Computed values

We ran HSE06 on r²SCAN+rVV10 geometries on La-doped polar orthorhombic HfO₂ (Pca2₁) with La on 6.25% of cation sites and charge-compensating vacancies on 1.56% of O sites ((001) layer under equibiaxial strain of -1%, one Hf₃₀La₂O₆₃ special quasi-random cell, domain-wall-free switching through Pbcm with oxygen displaced across the cation layers) and found that its theoretical bandgap (at the transition state) is 4.99 eV.